| formula | space group | system | expt. | theory | remark | result |
|---|---|---|---|---|---|---|
| HfO2 | Pca21 | +0.5% uniaxial strain along [100] | unstrained HfO2 (phase not stated): density 10.108 g/cm³ (X-ray diffraction) | PBE | - | cell length a 5.294 Å; cell parameter along the b axis 5.041 Å; length of lattice vector c 5.075 Å; density ρ 10.32 g/cm³; avg. NN distance r<sub>NN</sub> 2.067 Å; shortest Hf–neighbor distance in the first coordination shell 2.039 Å |
| C<sub>2</sub>Ge<sub>2</sub>Si<sub>3</sub>Sn | Cmm2 | 7.5 GPa | - | SCAN | - | density of electronic states g(E) within roughly 0.2 eV on either side of the Fermi level 0.185 states/eV per atom |
| In<sub>2</sub>NP | R3m | +1% biaxial strain parallel to (0001) | - | WC | - | volume 20.9 Å³/atom |
| B<sub>2</sub>N<sub>3</sub>Sc | Amm2 | - | - | LDA | doubtful: the gap is so narrow that the bands may be inverted | hole conductivity effective mass (directional harmonic mean) 0.867 m_0 |
| Pb6SeTe5 | P-3m1 | +2% uniaxial strain along [11-20], other dimensions held | - | r2SCAN | - | avg. NN distance r<sub>NN</sub> 3.225 Å; shortest Se–neighbor distance in the first coordination shell 3.120 Å; distance from Se to its farthest first-shell neighbor 3.169 Å |
| TiSnTaTe6 | - | sheet | - | SCAN | doubtful: it includes the strain energy of another functional's geometry | formation energy per atom -0.31 eV per atom |
| K2NiF4-type strontium orthostannate | I4/mmm | -1% biaxial strain parallel to (001) | - | GLLB-SC | - | CBM effective mass 0.41 m_0 |
| NbAg | P4/nmm | -0.5% biaxial strain in the (001) plane | - | r2SCAN | - | cell length a 3.405 Å; length of lattice vector c 6.150 Å; density ρ 9.351 g/cm³; avg. NN distance r<sub>NN</sub> 2.784 Å; shortest Ag–neighbor distance in the first coordination shell 2.807 Å; distance from Ag to its farthest first-shell neighbor 3.405 Å |